r2SCAN gives CsHSeO₃ (P1̄) an occupation n_2p per O atom of 4.9 and an occupied O 2p band center relative to the valence band maximum of -2.47 eV.

r2SCAN predicts that AlCu₄Sr₂Ge₃ (P4̄m2) has an occupation n_3d per Cu atom of 9.7, an occupied Cu 3d band center relative to the Fermi level of -3.33 eV, an occupation n_3p per Al atom of 2.4, an occupied Al 3p band center relative to the Fermi level of -2.95 eV, an occupation n_4s per Ge atom of 1.6 and an occupied Ge 4s band center relative to the Fermi level of -8.55 eV.

r2SCAN predicts that RhMn₃Sc₂Si₄ (P4̄m2) has an occupation n_3d per Sc atom of 1.9, an occupied Sc 3d band center relative to the Fermi level of -2.22 eV, an occupation n_3d per Mn atom of 5.9, an occupied Mn 3d band center relative to the Fermi level of -2.43 eV, an occupation n_4d per Rh atom of 8.4 and an occupied Rh 4d band center relative to the Fermi level of -3.63 eV.

r2SCAN gives TiLaNaO₄ (P4/nmm) an occupation n_5d per La atom of 1.1, an occupied La 5d band center relative to the valence band maximum of -2.01 eV, an occupation n_4f per La atom of 0.2, an occupied La 4f band center relative to the valence band maximum of -1.15 eV, an occupation n_3d per Ti atom of 2.0 and an occupied Ti 3d band center relative to the valence band maximum of -2.98 eV.

r²SCAN+U gives CoZnP₂O₇ (C2) an occupation n_2p per O atom of 5.1 and an occupied O 2p band center relative to the valence band maximum of -3.80 eV.

r2SCAN predicts that Mg2TiAu3 (P4/mmm) has an occupation n_3d per Ti atom of 2.9, an occupied Ti 3d band center relative to the Fermi level of -1.77 eV, an occupation n_5d per Au atom of 9.7 and an occupied Au 5d band center relative to the Fermi level of -5.12 eV.

r2SCAN gives Pd₂SrGeSi (I4mm) an occupation n_4d per Pd atom of 9.3, an occupied Pd 4d band center relative to the Fermi level of -3.61 eV, an occupation n_4s per Ge atom of 1.5, an occupied Ge 4s band center relative to the Fermi level of -8.79 eV, an occupation n_4p per Ge atom of 3.1 and an occupied Ge 4p band center relative to the Fermi level of -3.04 eV.

r2SCAN gives Ga₆Zn₂Mg (C2/c) an occupation n_3d per Zn atom of 9.9, an occupied Zn 3d band center relative to the Fermi level of -7.74 eV, an occupation n_4s per Ga atom of 1.2, an occupied Ga 4s band center relative to the Fermi level of -6.25 eV, an occupation n_4p per Ga atom of 2.4 and an occupied Ga 4p band center relative to the Fermi level of -3.71 eV.

r2SCAN gives Zn₂Mg₂BaGe₂ (R3̄m) an occupation n_4p per Ge atom of 4.1 and an occupied Ge 4p band center relative to the Fermi level of -2.77 eV.

r²SCAN+U gives NiLaCaO₄ (I4mm) an occupation n_5d per La atom of 1.2, an occupied La 5d band center relative to the Fermi level of -3.19 eV, an occupation n_4f per La atom of 0.2, an occupied La 4f band center relative to the Fermi level of -2.31 eV, an occupation n_3d per Ni atom of 8.0 and an occupied Ni 3d band center relative to the Fermi level of -3.89 eV.

r²SCAN+rVV10 gives C₁₂H₁₂O₇ (P1̄) an occupation n_2p per C atom of 2.5, an occupied C 2p band center relative to the valence band maximum of -5.38 eV, an occupation n_1s per H atom of 0.6, an occupied H 1s band center relative to the valence band maximum of -5.76 eV, an occupation n_2p per O atom of 4.5 and an occupied O 2p band center relative to the valence band maximum of -4.57 eV.

r²SCAN+rVV10 predicts that K8BaTe6 (I-42m) has an occupation n_3p per K atom of 6.0, an occupied K 3p band center relative to the Fermi level of -13.86 eV, an occupation n_5p per Ba atom of 6.0, an occupied Ba 5p band center relative to the Fermi level of -12.74 eV, an occupation n_5s per Te atom of 1.8 and an occupied Te 5s band center relative to the Fermi level of -9.37 eV.

r2SCAN predicts that Y2Mn3RuGe4 (P-4m2) has an occupation n_4s per Ge atom of 1.4, an occupied Ge 4s band center relative to the Fermi level of -9.63 eV, an occupation n_4p per Ge atom of 3.2 and an occupied Ge 4p band center relative to the Fermi level of -3.61 eV.

r2SCAN predicts that Pd₂Ti₄N (Fd3̄m) has an occupation n_3d per Ti atom of 2.8, an occupied Ti 3d band center relative to the Fermi level of -2.05 eV, an occupation n_4d per Pd atom of 9.1, an occupied Pd 4d band center relative to the Fermi level of -4.17 eV, an occupation n_2p per N atom of 4.2 and an occupied N 2p band center relative to the Fermi level of -4.86 eV.

r2SCAN predicts that La3RhPd (P21/c) has an occupation n_4d per Pd atom of 9.2 and an occupied Pd 4d band center relative to the Fermi level of -3.57 eV.

r²SCAN+rVV10 predicts that Rb2ThI4Br2 (C2/m) has an occupation n_4p per Rb atom of 6.0, an occupied Rb 4p band center relative to the valence band maximum of -10.03 eV, an occupation n_6d per Th atom of 2.3, an occupation n_5f per Th atom of 0.7, an occupied Th 5f band center relative to the valence band maximum of -0.92 eV and an occupation n_5p per I atom of 5.4.

r2SCAN gives SnAlBa (Pnma) an occupation n_5p per Sn atom of 3.4 and an occupied Sn 5p band center relative to the Fermi level of -2.40 eV.

r²SCAN+U predicts that MnKFr₂F₆ (I4/mmm) has an occupation n_3p per K atom of 6.0, an occupied K 3p band center relative to the valence band maximum of -11.95 eV, an occupation n_3d per Mn atom of 4.8, an occupied Mn 3d band center relative to the valence band maximum of -3.73 eV, an occupation n_2p per F atom of 5.7 and an occupied F 2p band center relative to the valence band maximum of -3.38 eV.

r²SCAN+U gives UMgCsF₆ (Imma) an occupation n_2p per F atom of 5.7 and an occupied F 2p band center relative to the valence band maximum of -6.41 eV.

r2SCAN gives Zn₉Ag₂Sc₃ (Immm) an occupation n_3d per Sc atom of 2.2, an occupied Sc 3d band center relative to the Fermi level of -1.64 eV, an occupation n_4d per Ag atom of 9.8, an occupied Ag 4d band center relative to the Fermi level of -5.36 eV, an occupation n_3d per Zn atom of 10 and an occupied Zn 3d band center relative to the Fermi level of -7.59 eV.

r2SCAN predicts that Pt₅Pd₅Sr₂ (Pmmm) has an occupation n_4d per Pd atom of 9.3, an occupied Pd 4d band center relative to the Fermi level of -2.64 eV, an occupation n_5d per Pt atom of 9.0 and an occupied Pt 5d band center relative to the Fermi level of -3.04 eV.

r2SCAN gives NbSBr (F4̄3m) an occupation n_4d per Nb atom of 4.0, an occupied Nb 4d band center relative to the valence band maximum of -2.90 eV, an occupation n_3p per S atom of 4.3, an occupied S 3p band center relative to the valence band maximum of -3.68 eV, an occupation n_4p per Br atom of 5.3 and an occupied Br 4p band center relative to the valence band maximum of -3.97 eV.

r2SCAN gives Zr2MnIr (P4/mmm) an occupation n_4d per Zr atom of 3.1, an occupied Zr 4d band center relative to the Fermi level of -2.57 eV, an occupation n_3d per Mn atom of 5.7, an occupied Mn 3d band center relative to the Fermi level of -2.31 eV, an occupation n_5d per Ir atom of 7.9 and an occupied Ir 5d band center relative to the Fermi level of -3.45 eV.

r2SCAN predicts that Mo₂Nb₆Hf (C2/m) has an occupation n_5d per Hf atom of 2.9, an occupied Hf 5d band center relative to the Fermi level of -1.76 eV, an occupation n_4d per Nb atom of 4.2, an occupied Nb 4d band center relative to the Fermi level of -1.80 eV, an occupation n_4d per Mo atom of 5.3 and an occupied Mo 4d band center relative to the Fermi level of -1.85 eV.